Simulation summary

With PET-OMAD-S (machine-learned potential), we obtain for InAl$_{2}$GaAs$_{2}$Sb$_{2}$ (No. 6) ((010) in-plane biaxial strain of -0.75%) (remark: without LO-TO splitting) a highest zone-center phonon frequency of 350 cm⁻¹.

With DFT-r2SCAN, we obtain for NbS (No. 221) (remark: without LO-TO splitting) a highest zone-center phonon frequency of 374 cm⁻¹.